ordered Sn₀.₅Ge₀.₅O₂ (P-42₁m), (100)-oriented surface, d_slab = 6.9 Å / PBE+D3(BJ) (remark: doubtful: it includes the strain energy of another functional's geometry) / surface energy 1.30 J/m²
iron pyrite (FeS₂), (001)-oriented surface, d_slab = 8.0 Å / PW91 (remark: doubtful: it includes the strain energy of another functional's geometry) / surface energy 1.09 J/m²
ilmenite-type NaNbO₃ (R-3), (10-11)-oriented surface, d_slab = 8.9 Å / DFT-r2SCAN (remark: doubtful: it includes the strain energy of another functional's geometry) / surface energy 0.73 J/m²
C54 TiSi₂ (Fddd), (010)-oriented surface, d_slab = 8.2 Å / PET-MAD-S 1.6 (machine-learned potential) / surface energy 2.04 J/m²
MgV₂O₆ (C2/m), (110)-oriented surface, d_slab = 13.0 Å / PET-OMat-S (machine-learned potential) / surface energy 0.52 J/m²
Fe (Fm-3m), (111)-oriented surface, d_slab = 13.8 Å / EAM (force field) / surface energy 2.16 J/m² [lab value: Fe (α (bcc), Im-3m): mean surface energy 2.2 J/m²]
Cs₂SnI₆ double perovskite, (111)-oriented surface, d_slab = 7.0 Å / DFT-PBE / surface energy 0.04 J/m²
ordered In₀.₅Al₀.₅P₀.₅As₀.₅ (R3m), (11-20)-oriented surface, d_slab = 10.3 Å / revPBE (remark: doubtful: it includes the strain energy of another functional's geometry) / surface energy 0.45 J/m²
PdNiSi₂ (Pmmn), (010)-oriented surface, d_slab = 8.2 Å / PET-OMat-S (machine-learned potential) / surface energy 1.24 J/m²
chalcopyrite AgGaS2 (I-42d), (110) surface, 4.0 Å film / PET-OMAD-S (machine-learned potential) / surface energy 0.36 J/m²
Cd2HgZn2S5 (R3m), (11-20) surface, 4.0 Å film / DFT-r2SCAN / surface energy 0.31 J/m²
ullmannite NiSbS, (001)-oriented surface, d_slab = 8.9 Å / DFT-r2SCAN (remark: doubtful: it includes the strain energy of another functional's geometry) / surface energy 0.51 J/m²
PdCoOSe (R3m), (11-20) surface, 9.5 Å film / MACE-MPA-0 (machine-learned potential) / surface energy 0.34 J/m²
hexagonal PtPb, (10-10)-oriented surface, d_slab = 11.2 Å / DFT-PBE (remark: doubtful: it includes the strain energy of another functional's geometry) / surface energy 0.62 J/m²
ordered Ga₀.₅Al₀.₅ (R-3m), (10-10)-oriented surface, d_slab = 10.1 Å / rSCAN (remark: doubtful: it includes the strain energy of another functional's geometry) / surface energy 0.60 J/m²
AgCuIn₄ (I422), (100)-oriented surface, d_slab = 13.5 Å / PET-MAD-S 1.6 (machine-learned potential) / surface energy 0.60 J/m²